InP in F-43m, no. 216, undissociated screw dislocation, Burgers vector 1/2⟨110⟩, line along ⟨110⟩, core structure: glide set, reconstructed with a double period, dipole array with cores 20 Å apart
functional: HSE06 on r2SCAN geometries
remark: this method missed its lab check
HOMO position above bulk Ev, bulk bandgap 1.36 eV: 0.14 eV
E_LUMO − E_VBM(bulk) (bulk Eg = 1.36 eV): 1.25 eV